## the gas-phase reaction AlCpI2 → AlCpI + I
ωB97M(2)//PBE0-D3(BJ) results
remark: not checked against measurements
molar reaction enthalpy at 298 K: 313.8 kJ/mol

## fluorinated rutile SnO2(110), with 9.3 F per nm², reaction Sn* + 4 F* + 2 H2(g) → Sn vacancy + SnH2F2(g) + 2 HF(g) at a top Sn atom (originally bonded to 5 O and 1 F), 1.29 nm² cell
ωB97M-V//r²SCAN+rVV10 results
remark: r2SCAN+rVV10 missed its lab check on which materials etch; sensitive to the slab's thickness
overall reaction energy per atom removed: 6.29 eV

## gaseous GeMe3(OCH2CF3), name: trimethyl(2,2,2-trifluoroethoxy)germane
ωB97M-V//ωB97X-D3(BJ) results
energy change of the cation on relaxation from the neutral geometry: -0.55 eV

## F at the Σ3 (112)[1-10] symmetric tilt grain boundary in fcc Rh, substituting for Rh 0.4 Å from the boundary plane, one solute atom per 0.71 nm²
DFT (r2SCAN) results
remark: this method missed its lab check
energy change on moving the solute from a substitutional site in bulk Rh to the segregation site: -0.87 eV